First-principles data

Task: estimate the r²SCAN result for monoclinic RuPd2ZrSi4 (Pm).
Answer: average distance from the Ru site to its 6 nearest neighbors 2.385 Å